With LDA, we obtain for As2AlB3N6 (P3m1) a density of states within about 0.4 eV of the Fermi level of 0.179 states/eV per atom.

Calculations on Au2In3Sn (R-3m) (R-3m order with 25% unlike pairs) with PBEsol yield a density of states within about 0.4 eV of the Fermi level of 0.346 states/eV per atom and an energy relative to the R3m order of 3.437 meV/atom.

With r2SCAN, we obtain for MoV3Se8 (C2/m) (-2.4% biaxial strain in the (001) plane) a density of states within about 0.4 eV of the Fermi level of 0.412 states/eV per atom, a spin polarisation near the Fermi level of -0.30 % and a largest spin moment on one atom of 1.511 μB.

Calculations on AgCuIn (Cm) (+1% biaxial strain in the (001) plane) with PBEsol yield a density of states within about 0.4 eV of the Fermi level of 0.235 states/eV per atom, an energy relative to the unstrained cell of 0.783 meV/atom and a mean in-plane stress, positive in tension of 0.677 GPa.

Calculations on Hf2TiVO8 (P2, #3) (uniaxial [010] strain of +2.4%, laterally clamped) with PBEsol (remark: doubtful) yield a density of states within about 0.4 eV of the Fermi level of 0.279 states/eV per atom and a spin polarisation near the Fermi level of 97.62 %.

With PBEsol, we obtain for Ag12Sn3Sb (Pmm2, #25) (-0.8% strain applied along the [001] axis) a density of states within about 0.4 eV of the Fermi level of 0.258 states/eV per atom, an energy relative to the unstrained cell of 0.273 meV/atom and a uniaxial stress, positive in tension of -0.587 GPa.

With PBE, we obtain for CSi2 (P3m1, #156) a density of states within about 0.4 eV of the Fermi level of 0.303 states/eV per atom.

With LAK, we obtain for ZrVPt2Si2 (Pmn21, #31) (magnetic ordering: ferromagnetic) a density of states within about 0.4 eV of the Fermi level of 0.313 states/eV per atom, a spin polarisation near the Fermi level of 7.94 % and a largest spin moment on one atom of 1.647 μB.

With PBE, we obtain for Ru5Rh (Pmm2, #25) (+1.5% strain applied along the [100] axis) a density of states within about 0.4 eV of the Fermi level of 0.929 states/eV per atom, an energy relative to the unstrained cell of 4.317 meV/atom and a uniaxial stress, positive in tension of 6.598 GPa.

Calculations on AuNi9In2 (Cmmm) (at 6 GPa) with r2SCAN yield a density of states within about 0.4 eV of the Fermi level of 0.932 states/eV per atom, a spin polarisation near the Fermi level of -57.58 % and a largest spin moment on one atom of 0.497 μB.

With r2SCAN, we obtain for Mn3Co2Ni7 (P2/m, #10) (+1.6% (001) biaxial strain) a density of states within about 0.4 eV of the Fermi level of 0.678 states/eV per atom, a spin polarisation near the Fermi level of -38.45 % and a largest spin moment on one atom of 3.444 μB.

Calculations on Au3In5Sn3Sb (Amm2) (+1.5% biaxial strain in the (001) plane) with PBEsol yield a density of states within about 0.4 eV of the Fermi level of 0.435 states/eV per atom, an energy relative to the unstrained cell of 2.316 meV/atom and a mean in-plane stress, positive in tension of 0.986 GPa.

Calculations on HfWVC3 (P-3m1, #164) (P-3m1 ordering, 0% unlike pairs) with RPBE yield a density of states within about 0.4 eV of the Fermi level of 0.439 states/eV per atom.

Calculations on NbAl5 (P6322, #182) (+0.8% strain applied along the [0001] axis) with PBE (remark: doubtful: the average over energy may be far from the value at the Fermi level itself, and can even change the other way) yield a density of states within about 0.4 eV of the Fermi level of 0.508 states/eV per atom.

Calculations on W2MoVS8 (Pmm2, #25) (+1.5% biaxial strain in (010), no Poisson relaxation) with r2SCAN yield a density of states within about 0.4 eV of the Fermi level of 0.221 states/eV per atom.

With PBEsol, we obtain for Ta5WN6 (Cm, #8) a density of states within about 0.4 eV of the Fermi level of 0.255 states/eV per atom.

Calculations on NiPtAg2Cu4 (P4/mmm, #123) (+1.2% (001) biaxial strain) with r2SCAN yield a density of states within about 0.4 eV of the Fermi level of 0.404 states/eV per atom.

With r2SCAN, we obtain for NaTa2O5 (Cmmm) a density of states within about 0.4 eV of the Fermi level of 0.159 states/eV per atom.

With r2SCAN, we obtain for Mg2Cu (Fddd, #70) (+1% strain applied along the [010] axis) a density of states within about 0.4 eV of the Fermi level of 0.316 states/eV per atom, an energy relative to the unstrained cell of 0.418 meV/atom and a uniaxial stress, positive in tension of 1.005 GPa.

With PBEsol, we obtain for AuCuAl4 (Cccm, #66) (+1.2% strain applied along the [100] axis) a density of states within about 0.4 eV of the Fermi level of 0.355 states/eV per atom, an energy relative to the unstrained cell of 0.912 meV/atom and a uniaxial stress, positive in tension of 1.066 GPa.

With GFN1-xTB (tight binding), we obtain for AgC12 (P6/mmm, #191) a density of states within about 0.4 eV of the Fermi level of 0.187 states/eV per atom.

With PBEsol, we obtain for Ta2W2Ge3Si5 (Pm) (+1.2% uniaxial strain along [001]) a density of states within about 0.4 eV of the Fermi level of 0.261 states/eV per atom, an energy relative to the unstrained cell of 2.683 meV/atom and a uniaxial stress, positive in tension of 4.923 GPa.

With LDA, we obtain for Co3Pd (Imm2, #44) (magnetic ordering: ferromagnetic) a density of states within about 0.4 eV of the Fermi level of 0.999 states/eV per atom, a spin polarisation near the Fermi level of -61.84 % and a largest spin moment on one atom of 1.731 μB.

Calculations on HfTa2Nb3C6 (Cm, #8) (-3% (100) biaxial strain) with PBEsol yield a density of states within about 0.4 eV of the Fermi level of 0.316 states/eV per atom, an energy relative to the unstrained cell of 41.50 meV/atom and a mean in-plane stress, positive in tension of -20.56 GPa.